Calculated properties

With r²SCAN+SOC, we obtain for Sb at the Pd position (10-fold site) in Pd3S (space group Cmcm) (Sb doping level: 4.17%) a density of states within about 0.4 eV of the Fermi level of 0.519 states/eV per atom.